Calculated properties

1. La2AuSb4 in P-4m2, neutral vacant Au site (VAu), 28-atom supercell, referenced to the pure elements: DFT (PBEsol) formation enthalpy 1.14 eV